Crystal; Symmetry; System; Functional; Remark; Result
the aqueous cleavage of the Si-Si bond of Si(SiH3)(OH)2-SiH3 (a cluster model of silicon) by water; -; 6 further explicit waters, in pure water, associative path; PBE0-D3(BJ)/SMD//B3LYP-D4; "this method missed its lab check; the change with temperature is unreliable"; "log10 of the per-bond transition state theory rate in s⁻¹ at 80 °C in pure H2O 0.1; log10 of the per-bond transition state theory rate in s⁻¹ at 160 °C in pure H2O 0.6"
(0001)-oriented β-Si3N4 with 6.0 NH2 and 6.0 NH surface species per nm²; -; band of the symmetric N-H stretch of hydrogen-bonded NH2 bonded to Hf and Si (one mode per cell) at the reacting site after the step N-H* + HfCl4 → N-HfCl3* + HCl, 1.5 nm² cell; PBEsol; the product may have lower forms; mean bond distance of the stretching bonds 1.033 Å
amorphous form of Ga2O3; -; O atom (neighbours Ga at 1.83 Å (which has 4 O), Ga at 1.85 Å (4 O), Ga at 1.85 Å (4 O)), defect-free, quenched sample 8, 1 eV broadening, energy scale calibrated to ZnO's measured peak; r2SCAN with a full core hole; "not checked against measurements; a learned potential made the glass"; "oxygen K-edge photoabsorption cross section at peak 1 of 2 1.30 Mb; X-ray absorption cross-section σ at the 2nd of 2 O K-edge peaks 1.13 Mb"
alpha-Al2O3; R-3c; defect pair of gallium replacing aluminum and silicon replacing aluminum, charge 0, spin 1/2, about C3 symmetry, nucleus: O with 3 Al at 1.81 to 1.91 Å and 1 Ga at 1.96 Å, 1.96 Å from the atom with the most spin, mean of 3 alike; r2SCAN on HSE06 geometries; this charge is never the stable one; "¹⁷O quadrupolar coupling constant CQ 1.72 MHz; net spin within the atom's Voronoi cell 0.112 electrons"
Si; Fd-3m; interstitial Cl at the perfect screw dislocation, Burgers vector 1/2⟨110⟩, line along ⟨110⟩, core structure: glide set, reconstructed with a double period, one defect per 15.4 Å of line; HSE06 on r2SCAN geometries; the same calculation in r2SCAN missed its lab check; defect–dislocation interaction energy at defect charge q = +1, with attraction counted as positive 2.73 eV
hydrogen interstitial (H_i) in amorphous In-Zn oxide with In:Zn = 1:2; -; 156-atom sample no. 1, Fermi level at the conduction band minimum, against ½H2; HISS; "a learned potential made the glass; not checked against measurements"; "ΔEf of the most stable configuration among the sites, q = +1 -0.80 eV; formation energy E_f at the most favorable site for charge -1, with the -1 state restricted to the hydride 0.54 eV"
slab of Ge(110) whose top-layer atoms are each capped with one F; -; etch step (*Ge)(*GeF)2GeF + HF(g) → (*GeF)2GeF2 + *GeH (HF breaking the Ge-Ge back bond), 1.36 nm² cell; transition-state theory on RPBE//r2SCAN+rVV10; r2SCAN+rVV10 missed its lab check on barriers; "log10 of the reaction rate per free site in s⁻¹ from the gas phase at 1 Torr and 25 °C -16.7; log10 of the reaction rate per free site in s⁻¹ from the gas phase at 1 Torr and 250 °C -8.1; log10 of the reaction rate per free site in s⁻¹ from the gas phase at 1 Torr and 600 °C -3.4"
a-InGaZnO (In:Ga:Zn = 1:4:1); -; "O atom (bonded to 1 In and 2 Ga; 2.73 Å from the defect) at an O vacancy holding one H (charge +1; as H on metal; the missing O was bonded to 3 Ga; nearest metals Ga at 1.8 Å, Ga at 2.0 Å, Ga at 2.5 Å, Ga at 3.4 Å and In at 3.6 Å)"; r2SCAN; "such values missed their lab check; a learned potential made the glass"; "¹⁷O quadrupole coupling constant (C_Q) 4.31 MHz; electric field gradient asymmetry parameter 0.43"
splitting of SiBr(CH3)2* into co-products SiBrCH3* and CH3* on the (110) face of tungsten; -; -; rev-vdW-DF2; -; "dTS(C-Si), breaking bond 2.29 Å; transition-state imaginary-mode wavenumber with immobile slab atoms, sign dropped 153 cm-1; net Bader charge on the adsorbate in the activated complex -0.55 e; ZPE(TS) − ZPE(reactant state) -0.01 eV"
4-atom Ag cluster on the Rh(111) surface; -; lowest flat-lying form; PBEsol; -; "r_min(Ag-Ag) within the cluster 2.80 Å; nearest-neighbor distance to a surface Rh atom 2.69 Å; Q_Bader of the cluster 0.23 e; cluster-projected net spin moment, Hirshfeld scheme 0.0 Bohr magnetons; E_adh (vs. isolated cluster at its as-adsorbed geometry, positive if bound) 6.89 eV"
wurtzite ZnO; P63mc; defect pair of tin replacing zinc and interstitial hydrogen, net spin 0 μB at charge +3 and 1 μB at charge +2, in a metastable form at charge +3; DD-r2SCAN; "one charge is never the lowest (negative U); the pair isn't bound at some charges; one vibration describes it poorly; such barriers missed their lab check, and real ones can be far lower"; classical barrier to hole trapping by the defect in charge state +2, from configuration-coordinate curves 0.01 eV
gas-phase adduct of Si(OCH3)2(OH)2 with H2O preceding protonolysis to Si(OCH3)(OH)3 and CH3OH; -; singlet; ωB97M-V//ωB97X-D3(BJ); not checked against measurements; 298 K enthalpy referenced to the isolated reactants -30.9 kJ/mol